Calculated properties

## ilmenite-type calcium stannate
PBEsol, with HSE06's band energies results
acoustic-phonon contribution to the hole resistivity, to the nearest 5%: 5 %
hole momentum relaxation time: 5 fs
mobility of holes in the c direction for tetragonal, trigonal or hexagonal symmetry: 2 cm2/V·s
μh (best axis, full matrix elements): 3 cm2/V·s
magnitude of the Seebeck coefficient at a hole concentration of 10¹⁸ cm⁻³ in that model: 770 μV K⁻¹
density of states effective mass m*d of holes from HSE06 bands: 14.72 m_0

## SrSc2Te4 [Pnma]
r2SCAN+rVV10 results
CB to CB+1 separation ΔE at the CBM k-point: 0.38 eV
smallest separation ΔE_min to the next band for near-edge hole states: 0.11 eV
lowest hole effective mass in any crystal direction: 0.22 m_0
hole effective mass in the heaviest direction: 1.47 m_0
magnitude of the exchange splitting of the valence band edge: 0.00 eV
energy separation to the next band at the valence band maximum: 0.19 eV